DFT results

| Crystal | System | Theory | Remark | C_Q(¹⁷O) [MHz] | Asymmetry η_Q of the quadrupole coupling tensor |
|---|---|---|---|---|---|
| amorphous InGaZnO4 (cooled at 270 K/ps) | O atom (bonded to 1 In, 1 Ga and 2 Zn; 2.78 Å from the defect) at an O vacancy (charge 0; the missing O was bonded to 1 In and 2 Ga; nearest metals Ga at 1.7 Å, In at 2.0 Å, Ga at 2.1 Å, Ga at 3.0 Å and Zn at 3.3 Å) | DFT-r2SCAN | such values missed their lab check; a learned potential made the glass | 1.96 | 0.67 |